Fe-Ga-In compound FeGaIn in #47, constrained to the FeGaAl lattice; LDA; total magnetic moment per atom: 0.00 μ_B/atom
Na3Li3Zn2NiO6 in P31m; PBEsol+SOC; total magnetic moment per atom: 0.13 μ_B/atom
Cr-Ga compound Cr7Ga3 in #12; r2SCAN (remark: doubtful); total magnetic moment per atom: 0.28 μ_B/atom
Ruddlesden–Popper Sr4Cr3O10, under biaxial strain of +1.6% in the (001) plane; HSE06 (remark: not the ground state); total magnetic moment per atom: 0.35 μ_B/atom
neptunium silicide NpSi3 in #123, +2.4% (001) biaxial strain, out-of-plane dimension fixed; r2SCAN; total magnetic moment per atom: 0.00 μ_B/atom
Ni2VPO7 in Cm, spins up-up-down; N12; total magnetic moment per atom: 0.12 μ_B/atom
nickel oxide NiO in #225; rVV10 (remark: not the ground state); total magnetic moment per atom: 0.92 μ_B/atom
Ni7Pb in P-6m2; BLYP; total magnetic moment per atom: 0.31 μ_B/atom
Pd-Ni compound PdNi2 in #12; r2SCAN; total magnetic moment per atom: 0.62 μ_B/atom
Mn4SSe2Te in Pmm2, at 2 GPa; LDA; total magnetic moment per atom: 2.47 μ_B/atom
Fe-Co compound FeCo7 in #65; PBEsol; total magnetic moment per atom: 1.71 μ_B/atom
Mn-Rh-Al compound MnRh2Al4 in #123, constrained to the MnRh2Cd4 lattice; r2SCAN; total magnetic moment per atom: 0.00 μ_B/atom
PuGe3 in Pm-3m; LDA (remark: not the ground state); total magnetic moment per atom: 0.00 μ_B/atom
Fe2Ni7 in P-31m; PBEsol+SOC; total magnetic moment per atom: 1.06 μ_B/atom
cubic LaFeO3 in #221; r2SCAN; total magnetic moment per atom: 0.85 μ_B/atom [experiment: LaFeO3 (orthorhombic perovskite, Pnma): saturation moment per atom = 0.0088 μB (single crystal, in a saturating field, weak ferromagnetic moment of canted antiferromagnet, bulk)]
cadmium manganese telluride CdMnTe2 in #8, under biaxial strain of +2% in the (001) plane; LDA; total magnetic moment per atom: 0.00 μ_B/atom